Computed values

Formula & Symmetry & System & Method & Remark & Result \\
\hline
a-InZnO (In:Zn = 5:1) & - & O atom (bonded to 3 In at 2.04 to 2.15 Å), defect-free, melt-quenched sample 4 & HSE06 on r2SCAN geometries & such values missed their lab check; a learned potential made the glass & nuclear quadrupole coupling constant C_Q of ¹⁷O 5.59 MHz \\
α-AlF3(01-12) at its sixfold site & - & reaction Al(hfac)* + F* + Hhfac(g) → Al(hfac)2* + HF(g) at a top Al atom (originally bonded to 6 F), 1.92 nm² cell & ωB97M-V//r2SCAN+rVV10 & not checked against measurements; a state may be metastable & energy change on ligand uptake 0.08 eV \\
tetragonal (P42/nmc) Hf0.5Zr0.5O2 with Y on 3.12% of the cation sites and F on 1.56% of the anion sites & - & stress-free, one quasi-random Zr16Hf15YO63F cell & r2SCAN+rVV10 & - & mass density 8.144 g/cc; effective polar phonon frequency ω$_{eff}$ 172 cm^-1 \\
monoclinic HfO$_{2}$ & P2$_{1}$/c, no. 14 & P interstitial (P$_{\mathrm{i}}$), 1 × 10²⁰ defects per cm³ in the +3 charge state, phonon-carrier scattering not included, axes chosen so that a < b < c & HSE06 (partly with r2SCAN force constants) + T-matrix and Boltzmann transport & the same calculation in r2SCAN missed its lab check on dopants that give free carriers; the defect's scattering is probably a little low; the host's anharmonic force constants fit less well than usual & lattice thermal conductivity κ$_{lat}$ in the [100] direction at 300 K 9.96 W/(m K); lattice thermal conductivity along the b axis at 300 K 10.4 W/(m K); phonon thermal conductivity normal to the (001) plane at 300 K 8.61 W/(m K) \\
Si & Fd$\bar{3}$m, no. 227 & Zr_Si at the extrinsic Frank partial, Burgers vector 1/3⟨111⟩, line along ⟨110⟩, fault plane (111), core structure: 5/7 ring, with every atom fourfold, one defect per 15.4 Å of line & DFT-r2SCAN & this method missed its lab check & E$_{b}$ to the dislocation (E$_{b}$ > 0 attractive), E$_{F}$ − E$_{VBM}$ = 0.16 eV 2.22 eV; E$_{b}$ to the dislocation (E$_{b}$ > 0 attractive), E$_{F}$ − E$_{VBM}$ = 0.42 eV 2.22 eV \\
gaseous Sn(nBu)Cl3 & - & name: butyltrichlorotin & G0W0@ωB97X-D3(BJ)//ωB97X-D3(BJ) & - & ionization energy of occupied level 1, counted from the highest, degenerate levels grouped 10.9 eV \\
Pt2Al3 & P-3m1 & free-standing 0.63 nm thick (01-12) film, 9 atomic layers, 300 K, current along [2-1-10] & PBEsol + non-self-consistent spin-orbit coupling on rescaled r2SCAN geometries & not checked against measurements & G$_{ball}$/W 4.06 G₀/nm; G$_{ballistic}$/A 0.496 ×10¹⁵ S/m²; ballistic conductance per unit area normalised by its bulk value 1.04; ratio of electrical conductivity to that of the bulk for a common constant relaxation time 0.695 \\
MoC & P$\bar{6}$m2, no. 187 & Pt diffusion by exchange with a vacancy, Mo-site substitutional–vacancy pair, vacancy also on the Mo site & optB86b-vdW on r2SCAN geometries & not checked against measurements & solute–vacancy binding energy (positive = attractive) 0.76 eV \\
otherwise H-covered Ge(001)-2×1 & - & reaction I* + H* → HI(g) (recombinative desorption) at facing atoms of two dimer rows (Ge-I and Ge-H), 2.56 nm² cell & r2SCAN+rVV10 & - & zero-point energy correction to the reaction energy to the separated products -0.08 eV \\
clean Pt(111) single-crystal surface & - & ordered monolayer of the carboxylic acid C19H38O2 (R-COOH → RCOO* + ½ H2, R = octadecyl) & optB88-vdW on rev-vdW-DF2 geometries & not checked against measurements; a small difference, which magnifies errors & reaction energy per additional molecule as coverage goes from 3.75 to 4.28 nm⁻² (negative if favourable) -3.0 eV; reaction energy per additional molecule as coverage goes from 4.28 to 5.00 nm⁻² (negative if favourable) -1.9 eV \\
wurtzite BeO & - & Li-B pair (Li$_{\mathrm{Be}}$–B$_{\mathrm{Be}}$), charge 0, atom: Li with 4 O at 1.80 to 1.86 Å, part of the defect & r2SCAN ΔSCF & such values missed their lab check, which had only other elements & Li 1s core-level shift with respect to Li_Be in the -1 charge state 0.79 eV; initial-state contribution to the Li 1s core-level shift relative to substitutional Li on the Be site in charge state -1 0.77 eV; final-state component of the Li 1s CLS (vs. Li_Be with q = -1) 0.02 eV \\
amorphous oxide with a metal composition of In:Ga:Zn = 1:1:4 & - & O atom (bonded to 4 Zn; 3.09 Å from the defect) at interstitial H (charge -1; as H on metal; nearest metals Zn at 1.9 Å, In at 1.9 Å, Zn at 2.2 Å, Zn at 2.5 Å and Zn at 3.2 Å) & DFT-r2SCAN & such values missed their lab check; a learned potential made the glass; usually not the lowest form at this charge; includes a lasting rearrangement of the glass & nuclear quadrupole coupling constant C_Q of ¹⁷O -2.80 MHz; EFG asymmetry parameter η 0.42 \\
surface reaction BH$_{2}$N(C(CH$_{3}$)(NCH$_{3}$))(CH$_{3}$)(ads) → BHN(C(CH$_{3}$)(NCH$_{3}$))(CH$_{3}$)(ads) + H(ads) on Ru(10$\bar{1}$1) & - & - & harmonic transition-state theory on rev-vdW-DF2 & this method missed its lab check on barriers & lg(k$_{rev}$/s⁻¹) at 300 °C, site-normalised, unit coverages 8.6; reactive sticking coefficient at 300 °C (log10) 0.0 \\
amorphous MgSiO$_{3}$ network & - & reaction Mg-O + NH3 → Mg-NH2 + H-O of one molecule with one Mg-O bond, a single bond of length 1.91 Å selected for low TS energy, target Mg bound to 5 O, departing O bound to 1 Si plus 2 Mg at 88° and 170° from the bond & PBE0-D3(BJ) on r2SCAN+rVV10 geometries & the same calculation in r2SCAN+rVV10 missed its lab check on reaction energies; a learned potential made the glass; other bonds change too; the search is unsure in glasses with a metal; the attacked bond doesn't fully break & energy change on reaction, starting from the free gas and the gas-free glass (negative when favoured) -0.31 eV \\
the reaction cyclo[CCH(O)CH2CH2CCHCH2CH2]* + O* → cyclo[CCH(O)CH2CH2CCHCHCH2]* + OH* on Rh(100) & - & - & harmonic transition-state theory on optB88-vdW//rev-vdW-DF2 & the same calculation in rev-vdW-DF2 missed its lab check on barriers; a lower path, on which other bonds change too, may exist & common logarithm of the rate constant of the forward reaction in s⁻¹ per site, at 200 °C and unit coverages -0.7; common logarithm of the rate constant of the forward reaction in s⁻¹ per site, at 300 °C and unit coverages 1.7; common logarithm of the rate constant of the forward reaction in s⁻¹ per site, at 400 °C and unit coverages 3.4; lg(k$_{rev}$/s⁻¹) at 300 °C, site-normalised, unit coverages -3.0 \\
monoclinic (P21/c) Hf0.25Zr0.75O2 with Sr on 6.25% of the cation sites and compensating vacancies on 3.12% of the O sites & - & stress-free, one quasi-random Zr23Hf7Sr2O62 cell & DFT-PBEsol & not checked against measurements & one third of the trace of the optical dielectric tensor 5.10 \\
polar orthorhombic HfO$_{2}$ (space group Pca2_1) with 6.25% of the cations replaced by Y and 6.25% by Ta & - & polar-phase (001) in-plane lattice, ε$_{∥}$ = 0%, this phase in its lowest-energy epitaxial orientation, single quasirandom Hf$_{28}$Y$_{2}$Ta$_{2}$O$_{64}$ supercell & DFT (LDA) & not checked against measurements & energy referenced to the polar Pca21 film 0.0 meV per formula unit \\
ordered Hf$_{0.5}$Zr$_{0.5}$O$_{2}$ & Pc, no. 7 & Ti-N pair (Ti$_{\mathrm{Hf}}$–N$_{\mathrm{O}}$), polar orthorhombic phase, Hf and Zr in alternate (001) planes, charge 0, spin 1/2, on the O site with 2 Hf and 1 Zr at a mean 2.11 Å, about C1 symmetry, nucleus: O with 2 Hf at 2.03 to 2.16 Å and 1 Zr at 2.16 Å, 2.69 Å from the atom with the most spin & DFT-HSE06 & this charge is never the stable one & Fermi contact hyperfine coupling a$_{iso}$ of ¹⁷O -12.6 MHz; electron–nuclear dipolar coupling constant T for ¹⁷O (A∥ = A$_{iso}$ + 2T) -6.50 MHz; ¹⁷O quadrupole coupling constant 1.71 MHz; EFG asymmetry parameter η 0.45; local spin population from Voronoi analysis 0.037 electrons; net s-electron spin within the atom's projector augmented-wave sphere 0.002 electrons \\
amorphous form of In$_{2}$O$_{3}$ & - & O atom (bonded to 4 In; 3.58 Å from the defect) at an O vacancy (charge 0; the missing O was bonded to 4 In; nearest metals In at 1.8 Å, In at 1.9 Å, In at 2.2 Å, In at 2.9 Å and In at 3.5 Å) & DFT-r2SCAN & such values missed their lab check; a learned potential made the glass; it may ionize in a larger cell & nuclear quadrupole coupling constant C_Q of ¹⁷O 5.10 MHz; EFG asymmetry parameter η 0.34 \\
CuAu-I ordered In$_{0.5}$Ga$_{0.5}$As & P$\bar{4}$m2, no. 115 & H-vacancy pair (H$_{\mathrm{i}}$–V$_{\mathrm{In}}$), In and Ga in alternate (001) planes (the real alloy is mostly random), charge -2, Cs symmetry, local vibrational mode: the 3rd highest of 3, a bend or wag of H across its bond to As & PBEsol at r2SCAN's lattice & - & harmonic vibrational frequency (64-site supercell, single k-point) 471 cm^-1 \\
cassiterite (SnO$_{2}$) & - & Bi dopant on a Sn site (Bi$_{\mathrm{Sn}}$), charge 0, spin 1/2, about D2h symmetry, nucleus: O with 2 Sn at 2.05 Å and 1 Bi at 2.18 Å, 2.18 Å from the atom with the most spin, mean of 4 alike & r2SCAN on HSE06 geometries & - & ¹⁷O quadrupole coupling constant 6.52 MHz; local spin population from Voronoi analysis 0.107 electrons \\
monoclinic ZrO2 & P21/c & Ca on Zr's site next to Cl on O's site, in its lowest form at each charge & DD-r2SCAN & not checked against measurements & transition level ε(-1/-2) measured from the VBM 5.54 eV; shift per unit pressure of the (-1/-2) defect level measured from the valence band edge, E$_{T}$ − E$_{V}$ 25 meV/GPa; d[E$_{C}$ − ε(-1/-2)]/dP -23 meV/GPa \\
zb-Zn$_{0.67}$Mg$_{0.33}$O:Si with Si on 4.17% of cation sites and compensating cation vacancies on 4.17% & - & relaxed lattice parameters and positions (zero stress), one Zn$_{28}$Mg$_{16}$Si$_{2}$O$_{48}$ SQS, no configurational averaging & DFT-r2SCAN & the same calculation in HSE06 missed its lab check & calculated electronic band gap (counting any defect levels) 1.67 eV \\
the aqueous cleavage of the Si-N bond of Si(NHSiH3)2(NH2)-NH2 (a cluster model of silicon nitride) by HF with H3PO4 & - & 3 further explicit waters, etchant at 1 mol/L, its parts already together, associative path & LC-ωPBE-D3(BJ)/SMD//B3LYP-D4 & this method missed its lab check & reactant-complex free energy at 25 °C, referenced to the free reactants -13.8 kJ/mol; free energy of the Si–F bond-forming transition state TS1 relative to the isolated reactants at 25 °C 1.8 kJ/mol; ΔG$_{IM}$ relative to the sum of the isolated reactants (adduct intermediate, T = 25 °C) -80.7 kJ/mol; Gibbs free energy of TS2 (Si–N bond cleavage) relative to the separated reactants at 25 °C -35.8 kJ/mol; Gibbs free energy of the product complex relative to the separated reactants at 25 °C -86.8 kJ/mol \\